{"compound": "H-terminated Si(111) with one H per top-layer Si atom", "system": "etch step (*Si)3SiH + HBr(g) → (*Si)2SiHBr + *SiH (HBr breaking the Si-Si back bond), 1.15 nm^2 surface supercell", "method": "transition-state theory on RPBE//r2SCAN+rVV10", "remark": "r2SCAN+rVV10 missed its lab check on barriers", "lg(r/s⁻¹) per free surface site at 25 °C, starting from the gas at a pressure of 1 Torr": -28.7, "lg(r/s⁻¹) per free surface site at 250 °C, starting from the gas at a pressure of 1 Torr": -15.0, "lg(r/s⁻¹) per free surface site at 600 °C, starting from the gas at a pressure of 1 Torr": -7.6}
{"compound": "OH-covered SiO₂ (101) surface (α-cristobalite model) with 4.9 (Si-O)3Si-OH groups per nm²", "system": "etch step (*O)3SiF + HF(g) → (*O)2SiF2 + *OH (HF breaking the Si-O back bond, with a neighbouring group of the surface as the proton's relay), 1.63 nm^2 surface supercell", "method": "transition-state theory on HSE06-D3(BJ)//r2SCAN+rVV10", "remark": "r2SCAN+rVV10 missed its lab check on barriers", "lg(r/s⁻¹) per free surface site at 25 °C, starting from the gas at a pressure of 1 Torr": -21.8, "lg(r/s⁻¹) per free surface site at 250 °C, starting from the gas at a pressure of 1 Torr": -11.9, "lg(r/s⁻¹) per free surface site at 600 °C, starting from the gas at a pressure of 1 Torr": -6.5, "log10 k (k in s⁻¹) at 25 °C, starting from the adsorbed state": -21.3, "log10 k (k in s⁻¹) at 250 °C, starting from the adsorbed state": -7.2, "log10 k (k in s⁻¹) at 600 °C, starting from the adsorbed state": 0.3}
{"compound": "hydrogen-passivated (2×1) reconstruction of the silicon (001) surface, outside the reaction site", "system": "reaction SiHCl3(g) → SiHCl2* + Cl* (dissociative adsorption; SiHCl2 goes to the Ge atom and Cl to the Si atom) at the two atoms of one dimer (bare Si and bare Ge), periodic surface cell, 2.36 nm²", "method": "transition-state theory on HSE06-D3(BJ)//r2SCAN+rVV10", "remark": "r2SCAN+rVV10 missed its lab check on barriers", "log rate (base 10, s⁻¹ per free site) with the gas at 1 Torr as the initial state, at 400 °C": 2.9, "log rate (base 10, s⁻¹ per free site) with the gas at 1 Torr as the initial state, at 600 °C": 2.5, "log rate (base 10, s⁻¹ per free site) with the gas at 1 Torr as the initial state, at 800 °C": 2.3, "log rate (base 10, s⁻¹ per free site) with the gas at 1 Torr as the initial state, at 1000 °C": 2.2, "log10 k (s⁻¹) for barrier crossing from the adsorbed state, 400 °C": 10.1, "log10 k (s⁻¹) for barrier crossing from the adsorbed state, 600 °C": 10.5}